Relaxed structures from a DFT study of Nb on Si's site at the perfect screw dislocation in SiC (F-43m)

They can include metastable forms and reference structures, such as a clean host or a free molecule. Learned potentials proposed many of the starting structures, and made any amorphous part.

The defect in the dipole's cell (C288NbSi287, net moment 1 μB), relaxed in r2SCAN:
576
Lattice="16.3671 -15.1168 1.5399 15.8743 15.1168 -1.5401 0 0 12.3218" pbc="T T T"
Si 23.149 7.876 -0.735
C 10.641 7.189 -0.566
C 21.357 7.277 -0.579
Si 10.642 5.305 -0.515
Si 12.423 7.829 -0.462
Si 19.55 10.426 -0.457
C 14.234 4.706 -0.377
C 19.576 4.757 -0.425
Si 16.008 5.356 -0.37
C 16 7.243 -0.406
Si 17.778 7.891 -0.434
C 12.42 9.713 -0.437
C 17.77 9.779 -0.397
Si 14.194 10.364 -0.368
Si 14.26 2.82 -0.267
C 14.176 12.249 -0.262
Si 15.939 12.908 -0.229
Si 31.347 0.305 0.007
Si 23.052 0.398 0.001
C 15.885 14.794 -0.038
C 10.922 -0.392 0.051
Si 4.425 0.37 0.065
C 19.76 -2.822 0.316
Si 10.876 -2.28 0.298
C 4.376 2.25 0.295
Si 27.709 2.807 0.304
Si 21.53 -2.173 0.376
C 9.126 -2.989 0.525
C 25.92 2.155 0.463
Si 6.149 2.87 0.503
Si 9.093 -4.816 0.605
C 6.144 4.756 0.583
C 23.4 -5.343 0.669
Si 24.049 5.372 0.724
C 7.282 -5.358 0.846
Si 7.938 5.341 0.817
C 7.943 7.23 0.773
C 24.055 7.255 0.761
Si 25.185 -4.74 0.908
C 22.247 4.789 0.949
Si 9.737 7.83 0.928
C 25.164 -2.81 0.981
Si 20.46 7.909 0.998
C 20.459 9.8 1.039
Si 5.423 -2.135 1.144
C 8.271 -0.461 1.122
C 9.805 2.145 1.077
Si 22.191 2.925 1.053
C 11.552 4.684 1.07
Si 13.331 5.325 1.137
Si 18.681 5.383 1.124
C 13.323 7.211 1.096
C 18.678 7.27 1.091
Si 15.1 7.859 1.133
Si 11.518 10.345 1.084
C 3.651 -2.799 1.2
Si 26.955 -2.247 1.195
C 20.446 2.245 1.249
Si 11.575 2.795 1.181
C 16.906 4.735 1.181
C 15.091 9.745 1.165
Si 16.866 10.396 1.168
C 15.159 2.192 1.312
Si 16.922 2.847 1.292
C 16.84 12.282 1.277
C 26.847 -0.355 1.422
C 18.737 -0.3 1.545
Si 1.756 0.339 1.542
Si 9.947 0.267 1.464
Si 15.221 0.306 1.516
Si 28.661 0.286 1.523
Si 20.467 0.352 1.468
C 13.47 -0.351 1.561
C 5.32 -0.255 1.573
C 15.417 -12.924 1.738
Si 17.182 -12.267 1.765
C 17.078 -2.837 1.772
Si 13.517 -2.236 1.75
Si 18.842 -2.182 1.789
C 28.61 2.167 1.791
Si 3.479 2.876 1.837
C 17.158 -10.38 1.876
Si 13.584 -9.787 1.915
Si 18.933 -9.734 1.939
Si 15.348 -7.256 1.919
C 15.335 -5.37 1.884
Si 17.109 -4.722 1.884
C 11.753 -2.887 1.855
C 11.802 -10.427 1.983
C 13.571 -7.902 1.955
C 18.926 -7.847 1.967
C 20.705 -5.319 2.019
Si 11.763 -4.771 1.96
Si 8.18 -2.248 2.012
Si 9.982 -7.279 2.127
Si 20.709 -7.208 2.066
C 9.984 -5.402 2.125
Si 22.496 -4.696 2.149
C 22.501 -2.795 2.055
Si 6.999 0.446 2.105
C 7.055 2.31 2.095
Si 24.942 2.84 2.116
C 24.97 4.719 2.185
Si 23.15 7.893 2.348
Si 6.376 -4.691 2.45
C 8.859 4.698 2.431
C 26.105 -5.406 2.464
C 6.385 -2.791 2.541
Si 23.103 0.45 2.504
C 23.15 2.314 2.526
Si 8.86 2.806 2.496
Si 21.354 5.402 2.525
C 10.636 7.207 2.515
C 21.358 7.284 2.508
Si 24.298 -2.247 2.576
Si 10.645 5.316 2.564
Si 12.421 7.836 2.615
Si 17.777 7.889 2.648
C 12.413 9.722 2.638
Si 19.548 10.421 2.624
C 27.875 -2.883 2.72
C 14.23 4.702 2.704
C 19.575 4.762 2.66
Si 16.006 5.353 2.712
C 15.998 7.24 2.674
C 17.769 9.776 2.683
Si 14.19 10.368 2.71
Si 2.731 -2.176 2.804
Si 29.642 -2.235 2.829
C 12.479 2.16 2.786
Si 14.253 2.814 2.816
Si 19.572 2.876 2.778
C 14.168 12.255 2.815
C 17.814 2.224 2.858
Si 15.934 12.91 2.852
C 21.428 -0.258 3.029
C 29.598 -0.349 3.012
Si 12.532 0.279 3.05
C 15.874 14.796 3.043
C 10.73 -0.375 3.136
C 2.635 -0.293 3.05
C 16.12 -0.323 3.085
Si 17.864 0.337 3.053
Si 26.062 0.278 3.106
Si 31.352 0.307 3.067
Si 4.369 0.36 3.137
C 18.081 -12.892 3.283
Si 14.511 -12.298 3.311
C 14.417 -2.867 3.306
Si 16.178 -2.209 3.277
C 14.483 -10.411 3.429
Si 16.259 -9.761 3.425
Si 14.438 -4.751 3.416
C 19.767 -2.801 3.395
Si 10.833 -2.251 3.379
C 4.376 2.251 3.375
Si 27.697 2.8 3.396
C 19.83 -10.357 3.487
C 16.247 -7.873 3.46
Si 12.67 -7.283 3.513
Si 18.026 -7.227 3.491
C 12.665 -5.399 3.485
C 18.015 -5.338 3.451
Si 19.795 -4.693 3.514
Si 21.538 -2.139 3.452
C 24.389 -0.459 3.465
C 25.919 2.154 3.499
Si 10.891 -9.8 3.572
Si 21.609 -9.726 3.628
C 10.889 -7.92 3.619
C 21.608 -7.845 3.638
C 9.044 -2.817 3.602
Si 6.139 2.925 3.593
C 23.404 -5.363 3.75
Si 9.063 -4.739 3.683
C 6.14 4.785 3.671
Si 23.4 -7.247 3.798
Si 24.052 5.354 3.792
C 24.058 7.239 3.829
C 7.276 -5.335 3.933
Si 7.942 5.346 3.899
C 7.944 7.233 3.856
Si 25.215 -4.818 3.985
C 22.258 4.762 4.029
Si 9.737 7.829 4.027
C 25.248 -2.989 4.058
Si 22.256 2.876 4.118
C 11.545 4.675 4.15
Si 20.456 7.909 4.08
C 20.451 9.794 4.123
Si 5.424 -2.156 4.223
C 9.785 2.118 4.179
Si 13.327 5.322 4.217
Si 18.679 5.384 4.206
C 13.32 7.211 4.173
C 18.675 7.27 4.174
Si 15.099 7.86 4.212
C 15.09 9.747 4.243
Si 11.519 10.335 4.175
Si 16.867 10.398 4.247
C 3.65 -2.809 4.279
Si 27 -2.281 4.277
C 20.487 2.25 4.314
Si 11.564 2.781 4.269
C 16.905 4.736 4.263
C 15.159 2.193 4.392
Si 16.923 2.849 4.374
C 16.842 12.286 4.355
C 27.049 -0.392 4.508
Si 20.537 0.369 4.538
C 13.469 -0.355 4.61
C 5.261 -0.29 4.631
C 18.776 -0.287 4.621
Si 1.756 0.339 4.632
Si 15.217 0.305 4.58
Si 28.745 0.277 4.605
Si 6.981 0.418 4.622
Si 9.9 0.242 4.723
C 15.419 -12.923 4.812
Si 17.184 -12.268 4.843
Si 13.512 -2.24 4.819
C 11.749 -2.895 4.912
C 17.084 -2.831 4.855
Si 18.851 -2.171 4.871
C 28.629 2.161 4.863
Si 3.48 2.876 4.919
C 17.158 -10.381 4.955
Si 13.58 -9.789 4.996
Si 18.933 -9.735 5.019
C 13.569 -7.902 5.037
C 18.925 -7.849 5.047
Si 15.348 -7.255 5.001
C 15.337 -5.369 4.967
Si 11.761 -4.777 5.028
Si 17.112 -4.719 4.966
C 11.8 -10.431 5.063
Si 20.707 -7.215 5.144
C 20.7 -5.328 5.096
C 22.487 -2.822 5.112
C 24.388 -0.47 5.143
Si 9.98 -7.286 5.188
C 9.981 -5.407 5.174
Si 22.488 -4.711 5.22
C 7.044 2.241 5.154
Si 24.962 2.8 5.158
Si 8.173 -2.299 5.27
C 24.97 4.695 5.252
Si 23.151 7.874 5.425
Si 6.365 -4.704 5.54
Si 24.296 -2.302 5.479
C 8.849 4.691 5.51
C 26.104 -5.409 5.577
C 6.365 -2.818 5.645
C 8.263 -0.47 5.609
C 23.167 2.249 5.621
Si 8.839 2.798 5.574
Si 10.642 5.305 5.645
Si 21.358 5.398 5.594
C 10.64 7.189 5.595
C 21.358 7.277 5.584
C 19.58 4.761 5.738
Si 12.422 7.829 5.698
Si 17.777 7.893 5.728
C 12.42 9.712 5.721
Si 19.549 10.427 5.705
C 27.879 -2.904 5.819
Si 19.596 2.876 5.848
C 14.233 4.708 5.784
Si 16.007 5.358 5.792
C 15.998 7.245 5.755
C 17.769 9.78 5.765
Si 14.193 10.364 5.792
Si 2.735 -2.17 5.884
Si 29.642 -2.243 5.92
C 12.495 2.164 5.867
C 17.828 2.226 5.935
Si 14.258 2.821 5.895
C 14.176 12.249 5.897
Si 15.938 12.909 5.932
Si 26.036 0.233 5.999
C 29.605 -0.359 6.12
C 2.663 -0.286 6.135
C 21.382 -0.29 6.129
Si 12.615 0.279 6.127
Si 17.868 0.339 6.122
Si 23.103 0.422 6.135
C 15.885 14.795 6.122
C 10.921 -0.392 6.212
C 16.111 -0.32 6.161
Si 31.353 0.305 6.162
Si 4.425 0.37 6.226
C 18.083 -12.891 6.362
Si 14.519 -12.296 6.388
C 14.409 -2.861 6.386
Si 16.175 -2.206 6.355
C 14.486 -10.411 6.507
Si 16.26 -9.761 6.505
C 16.248 -7.874 6.54
C 18.016 -5.341 6.531
Si 14.434 -4.749 6.497
C 19.77 -2.81 6.476
Si 10.875 -2.281 6.46
Si 21.544 -2.158 6.532
C 25.926 2.103 6.518
C 4.377 2.25 6.455
Si 27.706 2.776 6.459
C 19.831 -10.355 6.568
Si 10.888 -9.804 6.65
Si 12.666 -7.281 6.594
Si 18.026 -7.227 6.571
C 12.657 -5.394 6.566
Si 19.795 -4.697 6.593
Si 21.609 -9.718 6.718
C 10.881 -7.913 6.699
C 21.609 -7.837 6.723
C 9.126 -2.99 6.687
Si 6.149 2.869 6.663
C 6.144 4.756 6.744
C 23.4 -5.346 6.83
Si 9.093 -4.817 6.766
Si 23.402 -7.238 6.88
Si 24.067 5.345 6.869
C 7.943 7.229 6.934
C 24.065 7.232 6.91
C 7.282 -5.359 7.01
Si 7.938 5.34 6.978
Si 25.186 -4.746 7.069
C 25.17 -2.825 7.143
C 22.263 4.785 7.105
Si 9.737 7.828 7.091
C 9.804 2.144 7.238
Si 22.273 2.928 7.195
C 11.551 4.684 7.231
Si 20.461 7.908 7.158
C 20.459 9.799 7.201
Si 11.52 10.336 7.247
Si 26.968 -2.272 7.348
Si 5.421 -2.135 7.306
C 8.27 -0.461 7.283
Si 11.573 2.796 7.342
C 16.906 4.737 7.341
Si 13.33 5.326 7.298
Si 18.682 5.384 7.283
C 13.321 7.213 7.257
C 18.677 7.271 7.252
Si 15.099 7.86 7.294
C 15.089 9.746 7.327
Si 16.864 10.397 7.33
C 3.65 -2.798 7.362
C 20.504 2.251 7.396
Si 16.923 2.849 7.45
C 16.838 12.283 7.439
C 15.159 2.193 7.471
C 26.883 -0.412 7.564
Si 9.946 0.266 7.625
Si 20.49 0.359 7.625
C 13.47 -0.351 7.721
C 5.319 -0.255 7.736
C 18.753 -0.292 7.705
Si 1.756 0.339 7.703
Si 15.222 0.307 7.676
Si 28.679 0.272 7.674
C 15.43 -12.924 7.887
Si 17.189 -12.266 7.921
C 17.083 -2.834 7.932
Si 13.517 -2.237 7.911
Si 18.849 -2.176 7.95
C 28.652 2.156 7.922
C 17.16 -10.379 8.035
C 15.336 -5.371 8.045
Si 17.111 -4.72 8.044
C 11.753 -2.889 8.015
Si 3.479 2.876 7.998
C 11.797 -10.446 8.138
Si 13.579 -9.796 8.074
Si 18.934 -9.733 8.099
C 13.567 -7.907 8.115
C 18.927 -7.845 8.128
Si 15.347 -7.258 8.08
Si 11.763 -4.774 8.121
Si 20.71 -7.207 8.226
C 20.706 -5.317 8.179
C 22.507 -2.793 8.214
Si 8.18 -2.248 8.173
Si 25.034 2.784 8.196
Si 9.985 -7.287 8.287
C 9.985 -5.408 8.286
Si 22.498 -4.696 8.308
Si 6.998 0.446 8.267
C 7.054 2.31 8.257
C 24.992 4.682 8.332
Si 23.154 7.881 8.502
C 26.105 -5.409 8.628
Si 6.376 -4.693 8.61
Si 23.124 0.444 8.648
C 8.858 4.698 8.592
C 6.384 -2.792 8.702
Si 24.306 -2.254 8.732
C 23.21 2.306 8.712
Si 8.859 2.805 8.657
Si 10.644 5.316 8.726
Si 21.36 5.395 8.681
C 10.636 7.206 8.677
C 21.361 7.278 8.666
C 19.58 4.76 8.816
C 15.998 7.241 8.835
Si 12.42 7.835 8.779
Si 17.776 7.889 8.808
C 12.413 9.72 8.805
C 17.768 9.776 8.844
Si 19.548 10.42 8.784
C 27.88 -2.9 8.884
C 12.478 2.16 8.946
Si 19.581 2.875 8.92
C 14.23 4.702 8.864
Si 16.006 5.354 8.871
Si 14.189 10.367 8.874
Si 2.729 -2.175 8.966
Si 29.643 -2.241 8.992
C 17.819 2.225 9.007
Si 14.251 2.814 8.975
C 14.166 12.254 8.981
Si 15.932 12.91 9.015
C 29.602 -0.355 9.176
C 2.632 -0.292 9.213
C 16.123 -0.322 9.244
C 21.444 -0.255 9.191
Si 26.12 0.209 9.206
Si 12.532 0.278 9.21
Si 17.868 0.338 9.209
Si 31.353 0.306 9.229
C 15.87 14.797 9.208
C 10.729 -0.376 9.297
Si 4.367 0.36 9.299
C 18.082 -12.891 9.443
Si 16.18 -2.208 9.437
Si 14.531 -12.302 9.456
C 14.418 -2.867 9.467
Si 10.833 -2.252 9.539
C 26.072 2.043 9.465
C 4.374 2.251 9.537
Si 27.754 2.779 9.512
C 14.486 -10.413 9.587
C 19.83 -10.357 9.647
Si 16.26 -9.761 9.585
C 16.248 -7.873 9.621
C 12.666 -5.401 9.646
C 18.017 -5.337 9.611
Si 14.438 -4.752 9.577
C 19.771 -2.799 9.556
Si 21.544 -2.137 9.612
C 24.411 -0.461 9.604
Si 10.901 -9.812 9.73
Si 12.671 -7.286 9.675
Si 18.027 -7.226 9.651
Si 19.797 -4.691 9.674
Si 21.609 -9.726 9.789
C 10.891 -7.927 9.78
C 21.608 -7.844 9.799
Si 9.064 -4.742 9.843
C 9.044 -2.819 9.762
Si 6.137 2.925 9.755
C 6.139 4.785 9.832
C 23.404 -5.362 9.911
Si 23.399 -7.247 9.959
Si 24.064 5.344 9.951
C 7.943 7.233 10.017
C 24.062 7.234 9.985
C 7.278 -5.344 10.088
Si 25.215 -4.819 10.148
Si 7.941 5.346 10.061
C 25.248 -2.989 10.224
C 22.26 4.757 10.193
Si 9.737 7.829 10.189
Si 20.457 7.906 10.239
C 9.785 2.117 10.34
Si 22.218 2.875 10.29
C 11.545 4.674 10.311
C 13.32 7.21 10.336
C 18.676 7.267 10.332
C 20.452 9.791 10.282
Si 11.518 10.335 10.342
C 3.65 -2.809 10.44
Si 27.006 -2.299 10.44
Si 5.423 -2.157 10.383
Si 11.564 2.781 10.429
C 16.905 4.735 10.421
Si 13.327 5.321 10.378
Si 18.68 5.381 10.363
Si 15.099 7.859 10.374
C 15.091 9.746 10.405
Si 16.867 10.398 10.409
C 15.158 2.192 10.549
C 20.458 2.241 10.461
Si 16.922 2.848 10.528
C 16.842 12.286 10.517
C 27.056 -0.422 10.67
Si 15.217 0.305 10.738
Si 20.532 0.36 10.697
C 13.469 -0.355 10.769
C 5.26 -0.29 10.792
C 18.772 -0.29 10.779
Si 1.753 0.339 10.795
Si 28.746 0.27 10.768
Si 6.98 0.418 10.782
Si 9.9 0.241 10.883
C 15.42 -12.924 10.973
Si 17.184 -12.268 11.004
C 17.083 -2.833 11.015
Si 13.513 -2.24 10.979
Si 18.849 -2.174 11.032
C 28.629 2.158 11.028
C 17.159 -10.381 11.116
C 15.337 -5.369 11.127
Si 17.112 -4.72 11.126
C 11.749 -2.894 11.072
Si 3.477 2.876 11.082
C 11.805 -10.442 11.223
Si 13.583 -9.791 11.156
Si 18.933 -9.735 11.18
C 13.571 -7.903 11.199
C 18.925 -7.849 11.208
Si 15.349 -7.256 11.162
Si 11.762 -4.776 11.189
Nb 24.905 2.696 11.183
Si 9.986 -7.287 11.349
Si 20.707 -7.215 11.304
C 9.981 -5.407 11.334
C 20.701 -5.327 11.257
C 22.487 -2.817 11.275
C 24.372 -0.44 11.288
C 7.044 2.241 11.315
Si 22.489 -4.709 11.381
Si 8.173 -2.3 11.43
C 24.984 4.779 11.459
Si 24.294 -2.291 11.637
C 26.103 -5.407 11.74
Si 6.365 -4.708 11.698
Si 8.839 2.797 11.735
C 8.85 4.691 11.671
C 6.366 -2.82 11.803
C 8.263 -0.47 11.769
Si 21.353 5.398 11.759
C 22.968 2.199 11.855
C 27.875 -2.901 11.993
Si 2.735 -2.17 12.045
C 12.497 2.163 12.027
Si 19.575 2.871 12.008
Si 29.639 -2.242 12.087
Si 26.033 0.218 12.129
C 17.814 2.222 12.091
C 29.596 -0.356 12.292
C 2.663 -0.286 12.297
C 16.107 -0.322 12.321
C 21.349 -0.321 12.297
Si 12.615 0.278 12.287
Si 17.862 0.335 12.281
C 18.079 -12.891 12.527
C 14.408 -2.86 12.546
Si 16.173 -2.207 12.515
Si 14.519 -12.298 12.552
C 14.486 -10.411 12.67
C 19.83 -10.355 12.73
Si 16.26 -9.762 12.666
C 16.248 -7.876 12.701
Si 18.025 -7.23 12.732
C 12.661 -5.388 12.727
C 18.013 -5.345 12.692
Si 14.435 -4.746 12.657
Si 10.901 -9.785 12.812
Si 12.672 -7.272 12.756
Si 19.791 -4.704 12.755
Si 21.608 -9.718 12.88
C 10.893 -7.895 12.862
C 21.609 -7.836 12.884
Si 23.402 -7.237 13.041
